First-principles data

Task: estimate the DFT (r2SCAN) result for VGa3 in I4/mmm, No. 139.
Answer: solar absorptance at zero transmittance 47 %, visible light transmittance of a 10 nm film 15 %, width of the hyperbolic frequency range 0.00 eV and ⟨ε2^inter⟩ (800–2500 nm) 17

Task: estimate the r2SCAN+rVV10 result for Bi10Se3 in R-3m.
Answer: solar absorptance at zero transmittance 40 %, visible light transmittance of a 10 nm film 10 %, width of the hyperbolic frequency range 0.00 eV and ⟨ε2^inter⟩ (800–2500 nm) 31

Q: What does DFT (r2SCAN) give for Sr5Ca2Sn3N2 in Cmmm, No. 65?
A: The solar absorptance at zero transmittance is 62 %, the visible light transmittance of a 10 nm film is 35 %, the width of the hyperbolic frequency range is 0.00 eV and the ⟨ε2^inter⟩ (800–2500 nm) is 6.0.

Q: What does r2SCAN+rVV10 give for Sr2AgAuBi2 in P3m1, No. 156?
A: The solar absorptance at zero transmittance is 53 %, the visible light transmittance of a 10 nm film is 13 %, the width of the hyperbolic frequency range is 0.00 eV and the ⟨ε2^inter⟩ (800–2500 nm) is 8.3.

Task: estimate the DFT (r2SCAN) result for CuGaTiSe3 in Cmcm, No. 63.
Answer: solar absorptance at zero transmittance 56 %, visible light transmittance of a 10 nm film 34 %, width of the hyperbolic frequency range 0.00 eV and ⟨ε2^inter⟩ (800–2500 nm) 15

Task: estimate the r2SCAN+rVV10 result for Sc3In3TiSe8 in R-3m, No. 166.
Answer: solar absorptance at zero transmittance 65 %, visible light transmittance of a 10 nm film 48 %, width of the hyperbolic frequency range 0.00 eV and ⟨ε2^inter⟩ (800–2500 nm) 4.7

Q: What does DFT (r2SCAN) give for AgPSe in Pnma?
A: The solar absorptance at zero transmittance is 69 %, the visible light transmittance of a 10 nm film is 47 %, the width of the hyperbolic frequency range is 0.33 eV and the ⟨ε2^inter⟩ (800–2500 nm) is 1.7.

Task: estimate the r2SCAN+rVV10 result for BaNbS4 in C2/c, No. 15.
Answer: solar absorptance at zero transmittance 74 %, visible light transmittance of a 10 nm film 70 %, width of the hyperbolic frequency range 0.14 eV and ⟨ε2^inter⟩ (800–2500 nm) 2.0